Calculated properties

A Ga atom (bonded to 5 O; to 4 O without the defect; 2.65 Å from the defect) at interstitial H (charge -1; as a hydroxyl; nearest metals Ga at 2.6 Å, Zn at 2.6 Å, Ga at 2.7 Å, Zn at 2.7 Å and In at 3.0 Å) in amorphous phase of InGaZnO₄ (270 K/ps quench) was studied in DFT (r2SCAN) (remark: not checked against measurements; a learned potential made the glass; it may ionize in a larger cell; metals trap two of the electrons, and in HSE06 such forms are almost never as stable as charge +1; includes a lasting rearrangement of the glass; without the cell's charged background, about 0.2 eV higher per unit of positive charge; with the core hole its sign may differ), where its initial-state Ga 1s binding-energy shift (relative to its element's mean in the defect-free film) equals 0.25 eV and its initial-state Ga 1s binding-energy shift (relative to the same atom without the defect) equals -0.26 eV. the reaction IrF6(g) + 3/2 Al(CH3)3(g) → IrAl(s) + 1/2 AlF3(g) + 9/2 CH3F(g) was studied in CCSD(T) with measured sublimation enthalpies and rev-vdW-DF2's formation energy of the solid, where its reaction enthalpy at 298 K equals -9.11 eV. Within DFT (LDA), beryllium-doped wurtzite ZnO (4.17% of cation sites) (no applied stress, one quasirandom Zn₄₆Be₂O₄₈ supercell, single-domain homogeneous reversal by way of the h-BN-type structure) (remark: not checked against measurements) is found to have a switching barrier of 143.8 meV per formula unit, an energy of the reversed state relative to the start, with the dopants left in place of 0.0 meV per formula unit and a spontaneous polarization (half the charge switched along c) of 89.8 μC/cm². A Ga atom (bonded to 5 O; 3.88 Å from the defect) at an O vacancy (charge +2; the missing O was bonded to 3 Ga; nearest metals Ga at 2.2 Å, Ga at 2.3 Å, Ga at 2.7 Å, Ga at 3.3 Å and Ga at 3.8 Å) in amorphous Ga₂O₃ was studied in DFT (r2SCAN) (remark: such values missed their lab check; a learned potential made the glass), where its quadrupole coupling C_Q of ⁷¹Ga equals 18.4 MHz and its field-gradient asymmetry η equals 0.37. Within r2SCAN+rVV10, the reaction Hf(NMe2)4 → C8H23HfN4* + H* (by C-H scission; Hf(NMe2)4 = tetrakis(dimethylamido)hafnium) at a full inhibitor layer of methanesulfonic acid (bound by MeSO3H → CH3SO3* + ½ H2; 5.4 per nm²), less one molecule per cell, on bare Cu(111) (1.48 nm² cell) (remark: an unconfirmed saddle; the inhibitors move aside, over an unknown barrier; the reference layer relaxed to a lower form) is found to have a reacting C-H distance at the transition state of 1.47 Å, a reacting H-Cu distance at the transition state of 2.54 Å and a reacting C-Cu distance at the transition state of 3.28 Å. Al–ligand bond cleavage on Al-terminated Al₃Ti(110) (Al(CH₃CH(CH₂)CH₃)F* → AlF* + CH₃CH(CH₂)CH₃*) was studied in harmonic transition-state theory on optB88-vdW//rev-vdW-DF2 (remark: the same calculation in rev-vdW-DF2 missed its lab check on barriers), where its log10 of the forward rate constant in s⁻¹ (200 °C) equals 7.3, its log10 of the forward rate constant in s⁻¹ (300 °C) equals 8.4, its log10 of the forward rate constant in s⁻¹ (400 °C) equals 9.0 and its log10 of the backward rate constant in s⁻¹ (300 °C, per site at unit coverages) equals 12.9. Within HSE06 + a hydrogenic model with r2SCAN's band mass, an interstitial phosphorus atom in hexagonal InN (remark: an unsure finite-size correction; a lower state may be missing; this method missed its lab check) is found to have a transition level above valence band (+1/0) of 0.68 eV and a transition level below conduction band (+1/0) of 0.00 eV. breakdown of CNC(CH₃)NC already adsorbed on ruthenium (0001) into CH₃CNC* and CN* was studied in rev-vdW-DF2 (remark: this method missed its lab check), where its activation barrier from the adsorbed reactant equals 1.40 eV. Sn on Mg's site in MgO (Fm-3m) (charge +2, no free-carrier scattering, 1e20 defects/cm³) was studied in PBEsol (partly with r2SCAN force constants) + T-matrix and Boltzmann transport (remark: the same calculation in r2SCAN missed its lab check on dopants that give free carriers; the defect's scattering is probably a little low), where its lattice thermal conductivity at 300 K (free paths limited by boundaries to 20 nm) equals 16.1 W/(m K), its lattice thermal conductivity at 300 K (free paths limited by boundaries to 100 nm) equals 24.0 W/(m K) and its lattice thermal conductivity at 300 K (free paths limited by boundaries to 1000 nm) equals 31.0 W/(m K). Indium-site aluminum in ZB InP (neutral charge state) was studied in r2SCAN + T-matrix (remark: not checked against measurements), where its resonant phonon-scattering frequency equals 3.1 THz. Within PBEsol (partly with r2SCAN force constants) + T-matrix and Boltzmann transport, carbon-site platinum in 4H-SiC (P6₃mc, hexagonal) (4H, C(k) site, q = +2, free-carrier scattering neglected, directionally averaged) (remark: the same calculation in r2SCAN missed its lab check on dopants that give free carriers; the defect's scattering is probably a little low; from a small supercell, whose images affect the defect strongly) is found to have a lattice thermal conductivity at 300 K (1e17 defects/cm³) of 420 W/(m K), a lattice thermal conductivity at 300 K (1e18 defects/cm³) of 391 W/(m K), a lattice thermal conductivity at 300 K (1e19 defects/cm³) of 283 W/(m K) and a lattice thermal conductivity at 300 K (1e20 defects/cm³) of 109 W/(m K). Within a collision-limit estimate on CCSD(T)//PBE0-D3(BJ) with Lindemann falloff, the gas-phase reaction Rh(cod)Cp → Rh(cyclo[CH2CH2CHCHCH2CHCHCH])Cp + H (cod: 1,5-cyclooctadiene) (remark: not checked against measurements) is found to have a log10 of an upper bound on the rate constant in s⁻¹ (300 °C, in 100 Pa of N2) of -17.0.